Computed values

| formula | system | theory | remark | permeation barrier (highest point on the lowest-barrier path through the glass, relative to the free gas) [eV] | activation energy for diffusion, from the most stable site to the top of the easiest path through the glass [eV] |
|---|---|---|---|---|---|
| densified amorphous SiO2 | one H2O molecule, at one cell's bottleneck, in a ring of 10 Si and 10 O atoms, centred 2.01 Å from the nearest atom of the undisturbed glass, closest contact H to O 1.87 Å | rev-vdW-DF2 on r2SCAN+rVV10 geometries | not checked against measurements; the glass is a bond-switching model; a lower path may be missing | 0.87 | 1.36 |